Calculations on RuRh₂Pt [#119] (uniaxial strain ε = +0.5% along [001]) with HSE06 yield an average volume per atom of 14 Å³/atom.